DFT results

When Dy2CdGe2 (P4/mbm, no. 127) is calculated with r2SCAN, the electron-phonon resistivity at 300 K is 41.0 μΩ-cm.

When a (201)-oriented surface of Nb2ReB2 (P4/mbm, no. 127) is calculated with PBEsol, the work function φ is 4.65 eV.